Within HSE06, PbMgF4 [Cmc21] is found to have a calculated least direct gap of 6.47 eV. CSbTi2 [P63/mmc, #194] was studied in PBEsol, where its calculated band gap equals 0.00 eV. BRh3Si2Ta3 [P-62m, #189] was studied in the learned potential PET-MAD, at its own relaxed structure and not DFT's, where its volume in a learned potential, at its own relaxed structure equals 13.75 Å³ per atom, its formation energy in a learned potential, at its own relaxed structures equals -0.676 eV per atom and its energy above rivals in a learned potential, at its own relaxed structures equals 177 meV per atom. Within r2SCAN, the Ca-Cu compound CaCu2 [Imma, #74] is found to have a density of 5.09 g/cm³, an energy above competing phases of 21 meV/atom, a cohesive energy of 3.38 eV/atom and a states at Fermi level of 0.36 per eV per atom.